Calculated properties

Calculations on MgSnF6 [R-3] with r2SCAN yield a shear modulus (Hill average) of 31.78 GPa, a Young's modulus (Hill average) of 66.49 GPa, an elastic constant C11 of 56.80 GPa, an elastic constant C12 of -17.92 GPa and an elastic constant C13 of 24.27 GPa.